Simulation summary

DFT-r2SCAN predicts that Ba2YB18 in P4/mmm has a reflectance at 450 nm of 29 %, a reflectance at 550 nm of 25 %, a reflectance at 633 nm of 20 % and a reflectance at 650 nm of 19 %.

DFT-r2SCAN predicts that Ra2PaTiO6 in Fm-3m has an electric field gradient V_zz at Ra of -1.95 ×10²¹ V/m², an asymmetry parameter of the electric field gradient at Ra of 0.00, an electric field gradient V_zz at Ti of 2.68 ×10²¹ V/m², an asymmetry parameter of the electric field gradient at Ti of 0.00, a Ti NQCC (absolute value) of 16.0 MHz and a highest ν_NQR(Ti) of 3.43 MHz.

DFT-r2SCAN gives KIn3Cr2O8(OH)6 in R-3m an electron DOS effective mass of 14 m0, an effective density of states in the conduction band at 300 K of 1.3e+21 cm^-3, an energy offset of the second conduction band from the first of 0.00 eV, a hole effective mass of 1.2 m0, a DOS effective mass m*_DOS (holes) of 2.1 m0 and a N_v at 300 K of 7.7e+19 cm^-3.

DFT-r2SCAN predicts that Sr2Pd3In in P63/mmc has an Im ε_inter at ħω = 3 eV of 11 and an Im ε_inter at ħω = 5 eV of 4.4.

r2SCAN+rVV10 gives KAgPuBr5 in C2/c a total magnetic moment per atom of 0.62 μB/atom.

DFT-r2SCAN predicts that Ca2Rh2InSn3 in Cm has a DOS at E_F with SOC of 0.39 per eV per atom.

r2SCAN+U gives Pr2NiZrO6 in P21/c a second-order elastic constant C44 of 91.5 GPa, a second-order elastic constant C55 of 72.8 GPa, a second-order elastic constant C66 of 70.7 GPa, a second-order elastic constant C15 of 0.8 GPa, a second-order elastic constant C25 of -0.2 GPa and a second-order elastic constant C35 of -2.5 GPa.

DFT-r2SCAN gives La2Rh6GeB in Pmmn a shortest Rh–B bond length of 2.05 Å, a shortest Rh–Ge bond length of 2.35 Å and a shortest La–Rh bond length of 2.86 Å.

DFT-r2SCAN gives Ti4C2AsS in P-6m2 a plasma frequency ω_p of 3.29 eV, a v_F,rms of 3.62 ×10⁵ m/s, a product of electrical resistivity ρ and carrier mean free path λ of 17.1 ×10⁻¹⁶ Ω m², a ħω_p,min of 2.88 eV, a plasma frequency along the direction where it is highest of 3.48 eV and a resistivity–mean free path product along the best axis of 14.7 ×10⁻¹⁶ Ω m².

r2SCAN+rVV10 gives Cs2TlPCl6 in Fm-3m a shortest P–Cl bond length of 2.41 Å, a shortest Tl–Cl bond length of 2.95 Å and a shortest Cs–Cl bond length of 3.80 Å.

r2SCAN+U gives MgFeAlCr3O8 in P1 a bulk modulus B of 193 GPa.

DFT-r2SCAN predicts that ScZnSb2 in Cm has a shear modulus of 24.4 GPa, a modulus of elasticity of 65.3 GPa, a negative ratio of transverse to axial strain of 0.34, a mass density of 6.51 g cm⁻³, a bulk modulus of 66.0 GPa and an A^U of 1.0.

DFT-r2SCAN gives Rb3CaV2O8 in C2/m a shortest V–O bond length of 1.70 Å, a shortest Ca–O bond length of 2.34 Å and a shortest Rb–O bond length of 2.76 Å.

DFT-r2SCAN predicts that La3Ir2 in R-3c has an interband ε_2 averaged over 800–2500 nm of 27.

r2SCAN+rVV10 gives B2 EuTe a μ_0M of 1.31 T and an electron spin polarisation at ε_F of 100 %.

DFT-r2SCAN predicts that Zr4Ru3Rh in Pmmm has an average Bader volume of Zr of 13.2 Å³, an average Bader volume of Ru of 21.7 Å³ and an average Bader volume of Rh of 21.5 Å³.

DFT-r2SCAN gives Y2Ni2Zn3 in C2/m an average Bader volume of Y of 16.0 Å³, an average Bader volume of Ni of 17.8 Å³ and an average Bader volume of Zn of 17.4 Å³.

DFT-r2SCAN predicts that Sc4In2O9 in P-3c1 has an average Bader volume of Sc of 8.5 Å³, an average Bader volume of In of 11.9 Å³ and an average Bader volume of O of 13.7 Å³.

DFT-r2SCAN gives Sc12Fe6Sn in Im-3 a total magnetic moment per atom of 0.41 μB/atom.

DFT-r2SCAN gives the 119Sn Mössbauer resonance in LaIr2SnAs in P4/nmm a Sn isomer shift relative to CaSnO3 or SnO2 of 1.52 mm/s, an electric quadrupole splitting at the tin nucleus of 0.41 mm/s, an electric field gradient V_zz at Sn of -4.89 ×10²¹ V/m² and an asymmetry parameter of the electric field gradient at Sn of 0.00.

r2SCAN+rVV10 gives CsCaTmCl6 in P312 an in-plane electron effective mass m*_ab of 3.1 m0 and an electron effective mass along the c axis of 6.8 m0.

DFT-r2SCAN gives HfWCr in Imma a reflectance at 450 nm of 60 %, a reflectance at 550 nm of 65 %, a reflectance at 633 nm of 63 % and a reflectance at 650 nm of 63 %.

DFT-r2SCAN gives Ti5TaNb6 in Cmmm a plasma frequency ω_p of 4.11 eV, a v_F,rms of 3.00 ×10⁵ m/s, a product of electrical resistivity ρ and carrier mean free path λ of 9.36 ×10⁻¹⁶ Ω m², a ħω_p,min of 3.35 eV, a plasma frequency along the direction where it is highest of 5.08 eV and a resistivity–mean free path product along the best axis of 6.28 ×10⁻¹⁶ Ω m².

DFT-r2SCAN predicts that LaTa2O5N in Pc has an energy separation between the two highest valence bands of 0.01 eV.